DFT results

1. TaCo<sub>3</sub> in No. 166, (0001) face, 10.3 Å thick: PET-OMat-S (machine-learned potential) surface energy 2.38 J/m²